crystal & symmetry & case & method & specific surface energy [J/m²] \\
\hline
KSrSc6Au8Ge8 & P31m & (0001) surface & DFT-r2SCAN & 0.54 \\
MoPt2-type WPt2 & - & (015) surface & DFT-r2SCAN & 2.63 \\
CdBeSiS4 & #82 & (112) surface & r²SCAN+rVV10 & 0.72 \\
CsNO3-II & - & (11-21) surface & r²SCAN+rVV10 & 0.32 \\